First-principles data

Within HSE06 hybrid DFT, a Ga vacancy near the HfO2/GaAs(110) interface (in GaAs, 3.3 Å off interface 2, lower face (110) of GaAs against HfO2, bonded to 4 As) (remark: one site in one model; a metastable level; the defect moves or rebonds away from this site; this method missed its lab check; includes rebonding) is found to have an ε_vert(+1→0) − E_VBM(GaAs) of 1.34 eV, a Franck-Condon relaxation energy in charge state 0 after the vertical transition from +1 of 0.50 eV and a ΔQ (+1/0) of 24.5 amu^½ Å.